amorphous indium zinc oxide with an atomic In:Zn ratio of 5:1, O atom (bonded to 4 In; 3.09 Å from the defect) at an O vacancy holding one H (charge +1; as H on metal; the missing O was bonded to 3 In and 1 Zn; nearest metals In at 2.1 Å, In at 2.2 Å, In at 2.6 Å, Zn at 3.3 Å and In at 3.4 Å)
functional: HSE06 on r2SCAN geometries
remark: such values missed their lab check; a learned potential made the glass
C_Q(¹⁷O): 1.94 MHz

a-InGaZnO4 cooled at a rate of 3 × 10¹² K/s, O atom (bonded to 1 In, 1 Ga and 2 Zn; to 1 In and 3 Zn without the defect; 2.91 Å from the defect) at an O vacancy with one H 2.1 Å away (charge -1; as H on metal; the missing O was bonded to 2 In, 1 Ga and 1 Zn; the metals nearest to the vacant site are In at 1.3 Å, In at 2.1 Å, Ga at 2.3 Å, Zn at 2.7 Å and Ga at 3.4 Å)
functional: HSE06 on r2SCAN geometries
remark: such values missed their lab check; a learned potential made the glass; metals trap two of the electrons, and in HSE06 such forms are almost never as stable as charge +1
C_Q(¹⁷O): 2.56 MHz

amorphous phase of In-Ga-Zn-O with 3:2:1 cation stoichiometry, O atom (bonded to 3 In and 1 Ga; 3.15 Å from the defect) at an O vacancy (charge +2; the missing O was bonded to 4 In; nearest metals In at 2.2 Å, In at 2.4 Å, In at 2.5 Å, In at 2.5 Å and In at 3.0 Å)
functional: LAK on r2SCAN geometries
remark: such values missed their lab check; a learned potential made the glass
C_Q(¹⁷O): -1.82 MHz

amorphous indium zinc oxide with an atomic In:Zn ratio of 2:1, O atom (bonded to 3 In at 2.03 to 2.13 Å), defect-free, melt-quenched sample 6
functional: LAK on r2SCAN geometries
remark: such values missed their lab check; a learned potential made the glass
C_Q(¹⁷O): 4.44 MHz

amorphous phase of In-Ga-Zn-O with 1:3:2 cation stoichiometry, O atom (bonded to 1 In and 2 Ga; 2.53 Å from the defect) at an O vacancy (charge +2; the missing O was bonded to 1 In, 2 Ga and 1 Zn; nearest metals In at 2.0 Å, Ga at 2.3 Å, Zn at 2.4 Å, Ga at 2.4 Å and In at 2.7 Å)
functional: r2SCAN meta-GGA
remark: such values missed their lab check; a learned potential made the glass; includes a lasting rearrangement of the glass
C_Q(¹⁷O): 4.18 MHz
electric-field-gradient (EFG) asymmetry η: 0.09

amorphous phase of In-Ga-Zn-O with 2:1:3 cation stoichiometry, O atom (of a hydroxyl; neighbours Zn at 2.07 Å (which has 4 O), In at 2.18 Å (6 O), In at 2.38 Å (5 O); H at 0.972 Å; 0.97 Å from the defect) at interstitial H (charge -1; as a hydroxyl; nearest metals Zn at 2.5 Å, In at 2.5 Å, Zn at 2.5 Å, Zn at 2.6 Å and In at 2.7 Å)
functional: LAK on r2SCAN geometries
remark: such values missed their lab check; a learned potential made the glass; it may ionize in a larger cell; metals trap two of the electrons, and in HSE06 such forms are almost never as stable as charge +1
C_Q(¹⁷O): -6.41 MHz
electric-field-gradient (EFG) asymmetry η: 0.23

amorphous In-Ga-Zn oxide (In:Ga:Zn = 5:1:6), O atom (bonded to 1 In, 1 Ga and 1 Zn; 3.14 Å from the defect) at an O vacancy (charge +2; the missing O was bonded to 2 In and 1 Ga; nearest metals Ga at 1.8 Å, In at 2.4 Å, In at 2.6 Å, Zn at 3.2 Å and In at 3.5 Å)
functional: HSE06 on r2SCAN geometries
remark: such values missed their lab check; a learned potential made the glass
C_Q(¹⁷O): 4.69 MHz

amorphous indium gallium oxide with an atomic In:Ga ratio of 1:1, O atom (bonded to 2 In and 1 Ga; 3.57 Å from the defect) at an O vacancy (charge +2; the missing O was bonded to 3 In and 1 Ga; nearest metals In at 2.0 Å, In at 2.1 Å, Ga at 2.3 Å, In at 2.5 Å and Ga at 3.3 Å)
functional: HSE06 on r2SCAN geometries
remark: such values missed their lab check; a learned potential made the glass; the sign means little, as η is near 1
C_Q(¹⁷O): 4.34 MHz

amorphous phase of In-Ga-Zn-O with 3:1:2 cation stoichiometry, O atom (bonded to 1 In, 1 Ga and 1 Zn; 2.72 Å from the defect) at an O vacancy with one H 3.3 Å away (charge -1; as H on metal; the missing O was bonded to 3 In and 1 Zn; the metals nearest to the vacant site are In at 1.7 Å, In at 2.1 Å, In at 2.5 Å, In at 2.7 Å and Zn at 3.7 Å)
functional: HSE06 on r2SCAN geometries
remark: such values missed their lab check; a learned potential made the glass; it may ionize in a larger cell; metals trap two of the electrons, and in HSE06 such forms are almost never as stable as charge +1
C_Q(¹⁷O): 5.74 MHz

amorphous In-Ga-Zn oxide (In:Ga:Zn = 5:1:3), O atom (bonded to 2 In and 1 Zn at 2.07 to 2.15 Å), defect-free, quenched sample 5
functional: r2SCAN with semicore states
remark: such values missed their lab check; a learned potential made the glass
C_Q(¹⁷O): 3.41 MHz

amorphous gallium zinc oxide with an atomic Ga:Zn ratio of 2:1, O atom (bonded to 2 Ga and 2 Zn at 1.88 to 2.24 Å), defect-free, melt-quenched sample 6
functional: LAK on r2SCAN geometries
remark: such values missed their lab check; a learned potential made the glass
C_Q(¹⁷O): -2.70 MHz

amorphous gallium zinc oxide with an atomic Ga:Zn ratio of 1:1, O atom (bonded to 3 Ga; 3.52 Å from the defect) at interstitial H (charge -1; as a hydroxyl; nearest metals Zn at 2.6 Å, Ga at 2.6 Å, Zn at 2.7 Å, Zn at 2.8 Å and Ga at 2.9 Å)
functional: HSE06 on r2SCAN geometries
remark: such values missed their lab check; a learned potential made the glass; metals trap two of the electrons
C_Q(¹⁷O): 4.92 MHz

amorphous phase of In-Ga-Zn-O with 4:1:1 cation stoichiometry, O atom (bonded to 3 In and 1 Ga; 3.14 Å from the defect) at an O vacancy holding one H (charge +1; as H on metal; the missing O was bonded to 2 In and 1 Ga; nearest metals Ga at 1.7 Å, In at 2.4 Å, In at 2.6 Å, In at 3.3 Å and In at 3.6 Å)
functional: LAK on r2SCAN geometries
remark: such values missed their lab check; a learned potential made the glass; the sign means little, as η is near 1
C_Q(¹⁷O): -1.85 MHz

amorphous indium gallium oxide with an atomic In:Ga ratio of 1:5, O atom (bonded to 3 Ga; 3.84 Å from the defect) at an O vacancy holding one H (charge +1; as H on metal; the missing O was bonded to 1 In and 2 Ga; nearest metals Ga at 1.7 Å, In at 2.1 Å, Ga at 2.3 Å, Ga at 3.2 Å and Ga at 3.4 Å)
functional: r2SCAN meta-GGA
remark: such values missed their lab check; a learned potential made the glass
C_Q(¹⁷O): 6.70 MHz
electric-field-gradient (EFG) asymmetry η: 0.26

amorphous gallium zinc oxide with an atomic Ga:Zn ratio of 1:5, O atom (bonded to 5 Zn; 2.91 Å from the defect) at interstitial H (charge +1; as a hydroxyl; nearest metals Zn at 2.4 Å, Zn at 2.5 Å, Zn at 2.5 Å, Zn at 2.6 Å and Zn at 2.8 Å)
functional: LAK on r2SCAN geometries
remark: such values missed their lab check; a learned potential made the glass; includes a lasting rearrangement of the glass
C_Q(¹⁷O): 2.65 MHz

amorphous indium gallium oxide with an atomic In:Ga ratio of 3:1, O atom (bonded to 2 In and 1 Ga at 1.83 to 2.15 Å), defect-free, melt-quenched sample 5
functional: r2SCAN with semicore states
remark: such values missed their lab check; a learned potential made the glass
C_Q(¹⁷O): 5.42 MHz

amorphous phase of In-Ga-Zn-O with 1:3:6 cation stoichiometry, O atom (bonded to 1 In, 1 Ga and 2 Zn; 3.54 Å from the defect) at interstitial H (charge -1; as a hydroxyl; nearest metals Ga at 2.5 Å, Zn at 2.5 Å, In at 3.0 Å, In at 3.0 Å and Ga at 3.0 Å)
functional: HSE06 on r2SCAN geometries
remark: such values missed their lab check; a learned potential made the glass; it may ionize in a larger cell; metals trap two of the electrons, and in HSE06 such forms are almost never as stable as charge +1; the sign means little, as η is near 1
C_Q(¹⁷O): 4.70 MHz

amorphous gallium zinc oxide with an atomic Ga:Zn ratio of 1:2, O atom (neighbours Zn at 1.88 Å (which has 4 O), Zn at 1.89 Å (3 O), Zn at 1.91 Å (4 O); 3.21 Å from the defect) at an O vacancy (charge 0; the missing O was bonded to 1 Ga and 3 Zn; nearest metals Zn at 1.6 Å, Zn at 1.7 Å, Ga at 1.8 Å, Zn at 2.3 Å and Zn at 3.5 Å)
functional: LAK on r2SCAN geometries
remark: such values missed their lab check; a learned potential made the glass
C_Q(¹⁷O): 4.30 MHz
electric-field-gradient (EFG) asymmetry η: 0.31

amorphous phase of In-Ga-Zn-O with 2:1:2 cation stoichiometry, O atom (bonded to 2 In, 1 Ga and 1 Zn; 2.49 Å from the defect) at an O vacancy with one H 3.5 Å away (charge -1; as H on metal; the missing O was bonded to 1 In, 1 Ga and 1 Zn; the metals nearest to the vacant site are Zn at 1.7 Å, In at 1.9 Å, In at 2.4 Å, Zn at 3.3 Å and In at 3.4 Å)
functional: HSE06 on r2SCAN geometries
remark: such values missed their lab check; a learned potential made the glass; it may ionize in a larger cell; metals trap two of the electrons, and in HSE06 such forms are almost never as stable as charge +1
C_Q(¹⁷O): 4.31 MHz

amorphous In-Zn oxide (In:Zn = 1:5), O atom (bonded to 1 In and 3 Zn; 3.97 Å from the defect) at an O vacancy holding one H (charge -1; as H on metal; the missing O was bonded to 2 In and 1 Zn; nearest metals In at 1.7 Å, Zn at 1.8 Å, In at 2.6 Å, Zn at 2.8 Å and In at 3.0 Å)
functional: LAK on r2SCAN geometries
remark: such values missed their lab check; a learned potential made the glass; it may ionize in a larger cell; metals trap two of the electrons, and in HSE06 such forms are almost never as stable as charge +1
C_Q(¹⁷O): 2.33 MHz

amorphous Ga-Zn oxide (Ga:Zn = 5:1), O atom (bonded to 2 Ga and 1 Zn; 2.54 Å from the defect) at interstitial H (charge -1; as a hydroxyl; nearest metals Ga at 2.5 Å, Zn at 2.5 Å, Ga at 2.6 Å, Ga at 2.7 Å and Ga at 2.9 Å)
functional: HSE06 on r2SCAN geometries
remark: such values missed their lab check; a learned potential made the glass; metals trap two of the electrons
C_Q(¹⁷O): 5.31 MHz

amorphous In-Zn oxide (In:Zn = 1:3), O atom (of a hydroxyl; neighbours Zn at 2.04 Å (which has 5 O), Zn at 2.10 Å (4 O), Zn at 2.15 Å (4 O), In at 2.63 Å (4 O); H at 0.988 Å; 0.99 Å from the defect) at interstitial H (charge -1; as a hydroxyl; nearest metals Zn at 2.3 Å, Zn at 2.4 Å, Zn at 2.5 Å, Zn at 2.5 Å and Zn at 2.5 Å)
functional: r2SCAN meta-GGA
remark: such values missed their lab check; a learned potential made the glass; it may ionize in a larger cell; metals trap two of the electrons, and in HSE06 such forms are almost never as stable as charge +1
C_Q(¹⁷O): -4.82 MHz
electric-field-gradient (EFG) asymmetry η: 0.23

amorphous In-Ga oxide (In:Ga = 1:2), O atom (bonded to 1 In and 2 Ga; 3.71 Å from the defect) at an O vacancy holding one H (charge +1; as H on metal; the missing O was bonded to 1 In and 3 Ga; nearest metals Ga at 1.9 Å, Ga at 1.9 Å, Ga at 2.2 Å, In at 2.3 Å and Ga at 3.4 Å)
functional: HSE06 on r2SCAN geometries
remark: such values missed their lab check; a learned potential made the glass
C_Q(¹⁷O): 5.27 MHz

amorphous In-Ga oxide (In:Ga = 2:1), O atom (bonded to 2 In and 1 Ga; 3.04 Å from the defect) at an O vacancy holding one H (charge -1; as H on metal; the missing O was bonded to 1 In and 2 Ga; nearest metals Ga at 1.8 Å, Ga at 2.0 Å, In at 2.4 Å, Ga at 2.8 Å and In at 3.1 Å)
functional: r2SCAN meta-GGA
remark: such values missed their lab check; a learned potential made the glass; it may ionize in a larger cell; metals trap two of the electrons, and in HSE06 such forms are almost never as stable as charge +1; the sign means little, as η is near 1
C_Q(¹⁷O): 5.10 MHz
electric-field-gradient (EFG) asymmetry η: 0.90